First-principles data

According to r2SCAN on r2SCAN+rVV10 geometries, a surface Ti atom (bonded to 5 O, and to C of the adsorbate; 0.9 Å below the adsorbate-free surface's top heavy atom) beside the adsorbed product of the step AlMe3 → AlMe2* + Me* on clean (110) face of TiO2 in the rutile structure (θ = 0.87 nm⁻²) (remark: the product may have lower forms) has a Ti Bader charge (ground state) of 2.20 e.
At the r2SCAN level, vacancy-assisted titanium migration in cubic wolfram (W) (Pm-3n) (substitutional on the W site, paired with V_W) shows a net atomic charge of Ti from Bader analysis, lowest-energy state of 1.36 e, a μ(Ti) in the lowest-energy state of 0 Bohr magnetons, a ΔV_rel (ground state) of -6.0 Å³ and a shortest Ti-W distance in the lowest-energy state of 2.68 Å.